crystal; method; remark; result
FeMo gate electrode on a-Al2O3; DFT (r2SCAN); a learned potential made the glass; "work function of the parted electrode 4.091 eV; unrelaxed work of separation 2.252 J/m²"
R-3m Bi3Se4(0001) on Fm-3m HfO2(111); r2SCAN+rVV10 with HSE06 band edges; this method failed a lab check: a barrier's change between two metals on one substrate; "electron barrier 1.98 eV; hole barrier 3.45 eV"
Mo on BeTe(110); DFT (r2SCAN); -; interface energy 1.68 J/m²
β-Ga2O3–β-Al0.5In0.25Ga1.25O3 heterointerface, (001) orientation, at the in-plane lattice constant of β-Al0.25Ga1.75O3; a dielectric-dependent hybrid+SOC; -; "electron barrier from the first layer into the second 0.168 eV; theoretical first layer's gap 5.102 eV; theoretical second layer's gap 5.204 eV"